Hf3SnO8 in No. 3, neutral V(O) defect
functional: r2SCAN with the RPA's correction
energy of a vacancy of O with the RPA's correction: 5.04 eV

ilmenite MgTiO3, neutral V(O) defect
functional: r2SCAN with the RPA's correction
energy of a vacancy of O with the RPA's correction: 6.37 eV